Calculated properties

According to r2SCAN with semicore states, a Ga atom (bonded to 4 O at 1.78 to 1.89 Å) in amorphous InGaZnO4 generated with a cooling rate of 270 K/ps (no defects, quench #7) (remark: such values missed their lab check; a learned potential made the glass) has a quadrupole interaction constant C_Q of the ⁷¹Ga nucleus of -20.8 MHz.

At the r2SCAN+rVV10 level, the reaction Si-O + H2S → Si-SH + H-O of one molecule with one Si-O bond in vitreous SiO2 (single typical site: bond length 1.61 Å, Si under attack with 4 O neighbors, departing O with 2 Si neighbors and a bond angle of 158°) (remark: not checked against measurements; a learned potential made the glass) shows an initial-state energy (molecule next to the bond) referenced to the free gas and the bare glass of -0.40 eV.